Computed values

crystal & space group & method & result \\
\hline
AcHBrCl & R3m & r2SCAN+rVV10 & ⟨V$_{Bader}$⟩(Ac) 23.4 Å³; ⟨V$_{Bader}$⟩(H) 9.7 Å³; ⟨V$_{Bader}$⟩(Br) 38.1 Å³; ⟨V$_{Bader}$⟩(Cl) 32.1 Å³ \\
Ca-Zn-Al compound Ca$_{3}$Zn$_{3}$Al$_{2}$ & Pnma & r2SCAN meta-GGA & ⟨V$_{Bader}$⟩(Ca) 15.9 Å³; ⟨V$_{Bader}$⟩(Zn) 32.0 Å³; ⟨V$_{Bader}$⟩(Al) 21.3 Å³ \\
V-Mn compound V$_{13}$Mn$_{2}$ & P-1 & r2SCAN meta-GGA & ⟨V$_{Bader}$⟩(V) 12.5 Å³; ⟨V$_{Bader}$⟩(Mn) 15.3 Å³ \\
Y-Ir-In compound YIrIn & P-62m & r2SCAN meta-GGA & ⟨V$_{Bader}$⟩(Y) 15.2 Å³; ⟨V$_{Bader}$⟩(Ir) 28.1 Å³; ⟨V$_{Bader}$⟩(In) 20.4 Å³ \\
Hf$_{5}$AuSb$_{3}$ (hafnium gold antimonide) & P6$_{3}$/mcm & r2SCAN meta-GGA & ⟨V$_{Bader}$⟩(Hf) 16.1 Å³; ⟨V$_{Bader}$⟩(Au) 23.0 Å³; ⟨V$_{Bader}$⟩(Sb) 28.1 Å³ \\
Rb$_{4}$OSe & Fddd & r2SCAN+rVV10 & ⟨V$_{Bader}$⟩(Rb) 29.7 Å³; ⟨V$_{Bader}$⟩(O) 25.7 Å³; ⟨V$_{Bader}$⟩(Se) 50.4 Å³ \\
Ca$_{3}$Rh$_{4}$Ge$_{4}$ (calcium rhodium germanide) & Immm & r2SCAN meta-GGA & ⟨V$_{Bader}$⟩(Ca) 13.6 Å³; ⟨V$_{Bader}$⟩(Rh) 23.0 Å³; ⟨V$_{Bader}$⟩(Ge) 20.4 Å³ \\
KLa$_{2}$CuS$_{4}$ (potassium lanthanum copper sulfide) & Cmcm & r2SCAN+rVV10 & ⟨V$_{Bader}$⟩(K) 21.5 Å³; ⟨V$_{Bader}$⟩(La) 20.9 Å³; ⟨V$_{Bader}$⟩(Cu) 14.4 Å³; ⟨V$_{Bader}$⟩(S) 31.6 Å³ \\
Na$_{2}$TlHgF$_{8}$ (sodium thallium mercury fluoride) & P-1 & r2SCAN meta-GGA & ⟨V$_{Bader}$⟩(Na) 8.1 Å³; ⟨V$_{Bader}$⟩(Tl) 14.7 Å³; ⟨V$_{Bader}$⟩(Hg) 15.9 Å³; ⟨V$_{Bader}$⟩(F) 14.2 Å³ \\
Dy-Cu-Pb compound DyCuPb & P6$_{3}$/mmc & r2SCAN meta-GGA & ⟨V$_{Bader}$⟩(Dy) 18.1 Å³; ⟨V$_{Bader}$⟩(Cu) 18.0 Å³; ⟨V$_{Bader}$⟩(Pb) 30.9 Å³ \\
Y-Au-Zn compound Y$_{2}$Au$_{3}$Zn$_{2}$ & Cmcm & r2SCAN meta-GGA & ⟨V$_{Bader}$⟩(Y) 15.9 Å³; ⟨V$_{Bader}$⟩(Au) 27.3 Å³; ⟨V$_{Bader}$⟩(Zn) 15.2 Å³ \\
Na$_{2}$Nb$_{3}$F$_{9}$ (sodium niobium fluoride) & C2/m & r2SCAN meta-GGA & ⟨V$_{Bader}$⟩(Na) 9.7 Å³; ⟨V$_{Bader}$⟩(Nb) 12.3 Å³; ⟨V$_{Bader}$⟩(F) 16.3 Å³ \\
C$_{16}$H$_{14}$CdN$_{4}$O$_{2}$Se$_{2}$ & P2$_{1}$/c & r2SCAN+rVV10 & ⟨V$_{Bader}$⟩(Cd) 16.0 Å³; ⟨V$_{Bader}$⟩(C) 10.3 Å³; ⟨V$_{Bader}$⟩(O) 19.5 Å³; ⟨V$_{Bader}$⟩(N) 17.1 Å³; ⟨V$_{Bader}$⟩(H) 6.2 Å³; ⟨V$_{Bader}$⟩(Se) 34.2 Å³ \\
Ca(H2PO2)2 & C2/c & r2SCAN+rVV10 & ⟨V$_{Bader}$⟩(Ca) 12.0 Å³; ⟨V$_{Bader}$⟩(H) 10.0 Å³; ⟨V$_{Bader}$⟩(P) 4.8 Å³; ⟨V$_{Bader}$⟩(O) 18.1 Å³ \\
Y-Rh-Ga compound YRh$_{2}$Ga$_{2}$ & I4/mmm & r2SCAN meta-GGA & ⟨V$_{Bader}$⟩(Y) 15.8 Å³; ⟨V$_{Bader}$⟩(Rh) 20.4 Å³; ⟨V$_{Bader}$⟩(Ga) 15.8 Å³ \\
V-Mo-Al compound V$_{2}$Mo$_{3}$Al & C2/m & r2SCAN meta-GGA & ⟨V$_{Bader}$⟩(V) 12.1 Å³; ⟨V$_{Bader}$⟩(Mo) 17.4 Å³; ⟨V$_{Bader}$⟩(Al) 11.8 Å³ \\